Simulation summary

- zinc-blende GaAs [F-43m], Mn on Ga's site, charge -1, spin 5/2, about Td symmetry, nucleus: Mn with 4 As at 2.51 Å, part of the defect and with the most spin: r2SCAN on HSE06 geometries (remark: not checked against measurements) manganese-55 quadrupolar coupling constant 0.00 MHz
- α-gallium mononitride, Ga-site Mn neighboring F in an interstitial position, charge 0, spin 3/2, about Cs symmetry, nucleus: Mn with 1 F at 1.82 Å and 4 N at 1.92 to 2.02 Å, part of the defect and with the most spin: r2SCAN on HSE06 geometries (remark: not checked against measurements; the sign means little, as η is near 1) manganese-55 quadrupolar coupling constant -46.8 MHz